First-principles data

When the band of the antisymmetric C-H stretch of CH3 bonded to Hf (2 modes per cell) at the reacting site after the step O-H* + Hf(MeCp)2Me(OMe) → O-Hf(MeCp)2Me* + MeOH on alpha-cristobalite SiO2 (101) surface carrying 4.9 × 10¹⁴ single silanols/cm² (cell area 1.6 nm²) is calculated with GGA-PBEsol (remark: not checked against measurements; the product may have lower forms), the IR intensity per cell with the field normal to the surface is 6.4 km/mol.